DFT results

formula, system, theory, remark, A_iso(⁸⁹Y) [MHz], ⁸⁹Y dipolar hyperfine coupling constant T (A∥ = A_iso + 2T) [MHz]
bixbyite Y2O3, "nitrogen atom occupying an oxygen lattice site, charge 0, spin 1/2, about C1 symmetry, nucleus: Y with 5 O at 2.24 to 2.35 Å and 1 N at 2.32 Å, 2.32 Å from the atom with the most spin", PBEsol on HSE06 geometries, the isotropic part lacks core polarization, 5.38, -0.41